Computed values

Formula & Space group & Functional & Result \\
\hline
hexagonal Al1 Rh1 Zr1 & P$\bar{6}$2m, hexagonal & r²SCAN & ε″ (interband, 3 eV) 17; ε″ (interband, 5 eV) 9.1 \\
tetragonal Ag2 Cu1 Sc3 & P4/mmm, tetragonal & r²SCAN & formation energy per atom -0.26 eV per atom \\